Computed values

PET-OMat-S (machine-learned potential) run on La4 S1 Se5 (space group Immm) finished: bulk modulus = 51 GPa